DFT results

compound  symmetry  system  theory  remark  result
CuRuHf2  Fm-3m  -  HSE06 hybrid DFT  -  lowest optical phonon at the zone centre (negative if imaginary) 121.1 cm⁻¹
gadolinium orthogallate (GdGaO3)  C2/m  -  DFT (PBEsol)  -  formation energy -2.60 eV per atom
In2CsRbSe4  P-6m2  -  r2SCAN meta-GGA  -  electron effective mass 0.18 electron masses
K2H2S  I4/mmm  -  PET-OMAD-S (machine-learned potential)  -  bulk modulus 23 GPa
In2CuPd  P4/mmm  -  PET-OMat-S (machine-learned potential)  -  lowest optical phonon at the zone centre (negative if imaginary) 81.99 cm⁻¹
CdCu2GeSeTe3  Cm  +1.5% biaxial strain parallel to (001), zero out-of-plane strain  r2SCAN meta-GGA  -  mean distance to the nearest neighbour 2.541 Å; shortest distance from Te to its first shell of neighbours 2.589 Å; longest distance from Te to its first shell of neighbours 2.885 Å
In5P2As2Sb  R3m  -  SCAN+rVV10  -  formation energy -0.24 eV per atom
YZn2Ge  P4/mmm  +1.6% biaxial strain in the (001) plane  HSE06 hybrid DFT  -  calculated band gap 0.00 eV
ZnHgMg4O6  P-3m1  -  DFT (PBEsol)  -  electron effective mass 0.39 electron masses
SrCuO6I  P312  -0.75% uniaxial strain along [1-100]  DFT (PBEsol)  -  largest spin moment on one atom 0.918 μB; energy relative to the unstrained cell 0.313 meV/atom; uniaxial stress, positive in tension -0.982 GPa
Zr3PtSe8  P-3m1  at 6 GPa  r2SCAN+D3(BJ)  -  change in volume -11.22 %
AlSbSiS  P3m1  -  PET-MAD-S 1.6+D3(BJ) (machine-learned potential)  without LO-TO splitting  highest zone-center phonon 479 cm⁻¹